thermal ALD of Ru on Ru(10-11) from Ru(N,N'-dimethylacetamidinate)2(CO)2, followed by H2O, doses: 10 Pa for 2 s then 100 Pa for 10 s, with 5 s purges, Me-amd: N,N'-dimethylacetamidinate; a mean-field microkinetic model on optB88-vdW//rev-vdW-DF2 (worse than guessing on published processes) (remark: this model missed its lab check; the precursor already loosens a ligand as it lands; the model has no sink for the precursor's carbon, so any that stays limits growth; no growth of Ru, with solid C favoured; that may be false, as this functional puts deposition too far uphill); net Ru growth per cycle (100 °C): 0.028 atoms/nm²